Sr3Pd3Ag in Cmcm | r2SCAN | Sr 4d PDOS at E_F (states/eV/Sr atom): 0.40 | Pd 4d PDOS at E_F (states/eV/Pd atom): 0.14 | Ag 4d PDOS at E_F (states/eV/Ag atom): 0.048
CrPSe4 in P-1 | HSE06 | calculated energy band gap: 1.58 eV
monoclinic Ca3AgAu in Pm, #6 | r2SCAN | shortest Ag–Ag distance: 2.80 Å | distance between the nearest calcium and gold atoms: 2.86 Å | distance between the nearest calcium and silver atoms: 2.96 Å
Ir7Al in Fm-3m | r2SCAN | absorption cross section per particle volume (C_abs/V) for a small sphere immersed in water, 400 to 700 nm: 9.8 μm²/μm³ | absorption cross section per particle volume (C_abs/V) for a small sphere immersed in water, 700 to 1350 nm: 2.5 μm²/μm³